Crystal & Space group & Theory & Result \\
\hline
In$_2$NiCu & P4/mmm & PET-OMat-S (machine-learned potential) & average volume per atom 16.3 Å^3/atom \\
CsCO$_3$ & R$\bar{3}$c & SevenNet-0 (machine-learned potential) & C$_{44}$ 5.14 GPa; ν$_H$ 0.362; longitudinal wave velocity of the polycrystalline aggregate 2.622 km/s; polycrystalline transverse sound velocity 1.219 km/s; Θ$_D$ (elastic) 141.6 K \\